First-principles data

[SevenNet-l3i5 (machine-learned potential)] Ca4Pt3 (R-3m), neutral Pt vacancy (site 2 of 2), 28-atom cell, Pt-rich: E_form = 1.61 eV
[PBEsol] Ta2MoN3 (P-6m2), neutral N vacancy (next to 6 Ta), 24-atom cell, from the pure elements: E_form = 4.31 eV
[mBEEF] MgPd2Ga (P4/mmm), neutral antisite Mg on the Pd sublattice, 32-atom cell, from the pure elements (remark: doubtful: it includes the strain energy of another functional's geometry): E_form = 1.26 eV
[GAM] BaCu2Si (R-3m), neutral Cu vacancy, 32-atom cell, from the pure elements (remark: doubtful: it includes the strain energy of another functional's geometry): E_form = 0.84 eV
[PBEsol] HfZr2 (P6/mmm), neutral Hf self-interstitial, 36-atom cell, Zr-rich: E_form = 4.47 eV
[SevenNet-0 (machine-learned potential)] Au4GaSnSb2 (I4/mmm), neutral Ga vacancy, 32-atom cell, from the pure elements: E_form = 0.30 eV
[r²SCAN+D3(BJ)] LiZnBO3 (P-1), neutral Li interstitial, 48-atom cell, from the pure elements: E_form = 1.01 eV
[r²SCAN+SOC] Ca2ZnGa7 (P-4m2), neutral C interstitial, 30-atom cell, from the pure elements (remark: doubtful: it includes the strain energy of another functional's geometry): E_form = 2.71 eV
[PBEsol] AgInGa2 (P4/mmm), neutral antisite Ag on the In sublattice, 32-atom cell, from the pure elements: E_form = 0.21 eV
[HSE06] Cd3ZnS4 (Cc), neutral H interstitial, 32-atom cell, from the pure elements (remark: doubtful: it includes the strain energy of another functional's geometry): E_form = 2.42 eV
[TM] Hf4Ir3Cu (Pmm2), neutral Ir vacancy (site 1 of 3), 32-atom cell, from the pure elements (remark: doubtful: it includes the strain energy of another functional's geometry): E_form = 2.89 eV
[WC] BaAu2SiSe4 (I222), neutral Ba vacancy, 32-atom cell, from the pure elements (remark: doubtful: it includes the strain energy of another functional's geometry): E_form = 6.30 eV
[r2SCAN] Ba4LaSn3O12 (Im-3m), neutral O vacancy (next to 1 Sn), 40-atom cell, from the pure elements (remark: doubtful: it includes the strain energy of another functional's geometry): E_form = 0.34 eV
[PBEsol] Ge5S2Se2Te (R3m), neutral antisite Se on the S sublattice (site 1 of 2), 40-atom cell, from the pure elements: E_form = 0.06 eV
[r2SCAN] Zr4CuC2N (R-3m), neutral Cu vacancy, 32-atom cell, from the pure elements: E_form = 0.66 eV
[SG4] Cu9ZnGa2 (P4/mmm), neutral antisite Zn on the Ga sublattice, 48-atom cell, from the pure elements (remark: doubtful: it includes the strain energy of another functional's geometry): E_form = 0.19 eV
[r2SCAN] SrAuBiSe3 (P21/m), neutral antisite Sr on the Bi sublattice, 24-atom cell, from the pure elements: E_form = -3.09 eV
[r²SCAN+D3(BJ)] CdHg4Zn3S8 (P3m1), neutral Hg vacancy (site 2 of 4), 48-atom cell, from the pure elements (remark: doubtful: it includes the strain energy of another functional's geometry): E_form = 2.49 eV
[HSE06] SrMg2AuGa (I4mm), neutral Mg-on-Ga antisite, 25-atom cell, from the pure elements (remark: doubtful: it includes the strain energy of another functional's geometry): E_form = 0.79 eV
[r²SCAN+rVV10] LaTa3O9 (Pnma), neutral O vacancy (site 4 of 6), 52-atom cell, from the pure elements (remark: doubtful: it includes the strain energy of another functional's geometry): E_form = 5.79 eV
[r²SCAN+SOC] PbCd3Se3Te (Pmm2), neutral Pb-on-Cd antisite (next to 2 Se and 2 Te), 32-atom cell, from the pure elements (remark: doubtful: it includes the strain energy of another functional's geometry): E_form = 1.06 eV
[LDA] BaWN3 (P1), neutral N vacancy (site 4 of 6), 30-atom cell, from the pure elements (remark: doubtful: it includes the strain energy of another functional's geometry): E_form = 3.22 eV
[r2SCAN] Hf3Zr4N7 (C2/m), neutral Hf vacancy (site 1 of 2), 42-atom cell, from the pure elements: E_form = 2.08 eV
[PBEsol] Zr3Pd5 (P4/mmm), neutral Zr vacancy (14-fold site), 32-atom cell, Zr-rich: E_form = 3.16 eV